Al<sub>2</sub>B<sub>3</sub>N<sub>4</sub>P (Imm2, no. 44), strained +3.38% in shear between [001] and [100] | PW91 (remark: doubtful) | hole mass (harmonic mean over directions): 0.428 m_e
BaH<sub>2</sub>GeO<sub>4</sub> (I-42d, no. 122) | vdW-DF-cx (remark: doubtful) | hole mass (harmonic mean over directions): 4.103 m_e
natisite-type lithium titanium silicate, (001)-plane biaxial strain: +1.5%, cell clamped out of plane | GGA-PBE | hole mass (harmonic mean over directions): 1.596 m_e | energy relative to the unstrained cell: 4.043 meV/atom | mean in-plane stress, positive in tension: 4.050 GPa
SrGa<sub>2</sub>TiO<sub>6</sub> (R32, no. 155), constrained to the SrAl<sub>2</sub>TiO<sub>6</sub> lattice | LAK (remark: doubtful) | hole mass (harmonic mean over directions): 1.865 m_e
Cd2SSe (P-4m2) | r²SCAN+rVV10 | hole mass (harmonic mean over directions): 0.291 m_e | shear modulus (Hill average): 15.19 GPa | Young's modulus (Hill average): 41.95 GPa | elastic constant C11: 85.22 GPa | elastic constant C12: 38.49 GPa
MnZrO<sub>3</sub> (R3c, no. 161) | GGA-PBE (remark: doubtful) | hole mass (harmonic mean over directions): 6.296 m_e
cubic lead titanate (Pm-3m, no. 221) | GGA-PBEsol | hole mass (harmonic mean over directions): 0.411 m_e
BaTiO3 (I4/m) | AM05 | hole mass (harmonic mean over directions): 2.170 m_e
TiSi<sub>2</sub>O<sub>6</sub> (C222, no. 21) | AM05 | hole mass (harmonic mean over directions): 2.132 m_e
Al<sub>2</sub>SiO<sub>5</sub> (Pnnm, no. 58) | mBJ (remark: doubtful) | hole mass (harmonic mean over directions): 3.760 m_e
Ba<sub>2</sub>SrSn<sub>3</sub>O<sub>9</sub> (P4/mmm, no. 123) | GGA-PBE (remark: doubtful) | hole mass (harmonic mean over directions): 1.080 m_e
CsP<sub>2</sub>BiSe<sub>6</sub> (P2<sub>1</sub>, no. 4) | GGA-PBE (remark: doubtful) | hole mass (harmonic mean over directions): 2.769 m_e
InBAsSb (R3m, no. 160) | LDA (remark: doubtful: the gap is so narrow that the bands may be inverted) | hole mass (harmonic mean over directions): 0.093 m_e
Ga3AlO6 (R3), +1.6% biaxial strain in the (0001) plane, other dimensions held | r²SCAN | hole mass (harmonic mean over directions): 1.638 m_e | mean in-plane stress, positive in tension: 9.378 GPa
Sr<sub>2</sub>OSe (R-3m, no. 166), constrained to the Sr<sub>2</sub>OTe lattice | GGA-PBE | hole mass (harmonic mean over directions): 0.548 m_e
wurtzite beryllium sulfide (P6<sub>3</sub>mc, no. 186) | GGA-PBEsol | hole mass (harmonic mean over directions): 0.578 m_e
tin tetrachloride (SnCl<sub>4</sub>) (P2/c, no. 13), ε<sub>biax</sub> = +2.4% in the (001) plane | r²SCAN+D3(BJ) (remark: doubtful) | hole mass (harmonic mean over directions): 2.280 m_e
ordered HfGe<sub>0.5</sub>Si<sub>0.5</sub>O<sub>4</sub> (I-4, no. 82) | GGA-PBEsol (remark: doubtful) | hole mass (harmonic mean over directions): 1.401 m_e
MgNb2O6 (P42/mnm), -1.5% biaxial strain in the (001) plane, other dimensions held | GGA-PBEsol | hole mass (harmonic mean over directions): 1.811 m_e | energy relative to the unstrained cell: 7.040 meV/atom | mean in-plane stress, positive in tension: -6.316 GPa
AuAsO<sub>2</sub> (R-3m, no. 166) | GGA-PBEsol (remark: doubtful: the gap is so narrow that the bands may be inverted) | hole mass (harmonic mean over directions): 1.387 m_e
B4P3N (P-43m) | GGA-PBEsol | hole mass (harmonic mean over directions): 0.270 m_e
B<sub>2</sub>NP (Amm2, no. 38), at 3 GPa | optB88-vdW (remark: doubtful) | hole mass (harmonic mean over directions): 0.546 m_e
Sr2HfZrO6 (P4/mmm) | GGA-PBEsol (remark: doubtful) | hole mass (harmonic mean over directions): 1.239 m_e
NaLaSn2O6 (Fm-3m) | GGA-PBE (remark: doubtful) | hole mass (harmonic mean over directions): 1.241 m_e